{"compound": "Sc3FeGa3Sn2", "space_group": "P-62m", "method": "PET-OMat-S (machine-learned potential)", "remark": "without LO-TO splitting", "maximum zone-center phonon frequency (no LO-TO splitting) [1/cm]": 242}
{"compound": "Au2Cu8Ge (gold copper germanide)", "system": "(100) thin film, film thickness ~13 Å, plane indexed on the ordered lattice, Hg replacing the outermost Au atoms", "method": "r2SCAN", "WF [eV]": 4.71}